Calculated properties

tetragonal bismuthyl iodide (space group P4/nmm, tetragonal); rVV10; E_f -1.1 eV atom⁻¹
trigonal trimagnesium dibismuthide; LDA; E_f -0.3 eV atom⁻¹; vs measured: formation enthalpy -0.2628 eV/atom